Calculated properties

revPBE run on GaAs (gallium arsenide), film with its surfaces parallel to the (110) planes, approx. thickness 8 Å, N instead of the outermost As finished: electron affinity = 4.65 eV
r2SCAN+rVV10 run on TiSi (Cmmm), (010) surface, 12.6 Å film finished: E_surf = 1.43 J m⁻²
DFT (r2SCAN) run on Sn3SiGe2C6 (Cm), (010)-oriented surface, 15.3-Å-thick slab finished: ionisation energy = 5.14 eV
rSCAN run on TaMoS3Se (P3m1), Sc substituting for Ta, 1 in 4 finished: density of states within about 0.4 eV of the Fermi energy = 0.215 states/eV per atom